GGA-PBEsol run on Ge3Si5 (Amm2, orthorhombic), (100) in-plane biaxial strain of +2% finished: strain energy = 9.648 meV/atom, mean biaxial stress (tension positive) = 3.601 GPa
PET-OMat-S (machine-learned potential) run on PtPdNi2Si4 (Pm), -3.6% biaxial strain in the (010) plane, other dimensions held finished: strain energy = 41.82 meV/atom, mean biaxial stress (tension positive) = -14.79 GPa
GGA-PBE run on KNbO3 (P4mm, tetragonal), +2.4% strain along [100], no Poisson relaxation finished: strain energy = 7.516 meV/atom, σ (uniaxial, tension positive) = 7.201 GPa
r2SCAN+rVV10 run on α-MoTe2, -2% strain applied along the [11-20] axis finished: strain energy = 4.190 meV/atom, σ (uniaxial, tension positive) = -2.566 GPa